First-principles data

1. Cd₂Si₂AsN₃ (C2): HSE06 (remark: doubtful: it includes the strain energy of another functional's geometry) mixing energy relative to CdSiAs₂ and CdSiN₂ in the I4̄2d structure 136.5 meV atom⁻¹